## Pd3SeS5 in P21
HSE06 results
calculated direct gap Eg^dir: 1.79 eV

## Tm4Nb2O11 in P1
PBE results
remark: 4f levels left out
calculated direct gap Eg^dir: 2.69 eV